Calculated properties

compound  system  functional  remark  result
Ge at the fcc Cu Σ17(410)[001] symmetric tilt grain boundary  Γ = 1/0.79 atoms/nm²  r2SCAN  not checked against measurements  free-surface segregation energy from a substitutional site in bulk Cu (negative if bound) (solute at its most stable site on either fracture surface) -0.98 eV
Ta solute at the Cu(111)∥BLG coincidence-lattice interface  1 solute per 0.66 nm², 12:13 surface-cell coincidence, twist 16.1°, graphene strain -1.5% and -1.5%  r²SCAN+rVV10  not checked against measurements; an idealized interface, with no sites tried inside the graphene  free-surface segregation energy from a substitutional site in bulk Cu (negative if bound) (solute on the graphene fracture surface) 5.53 eV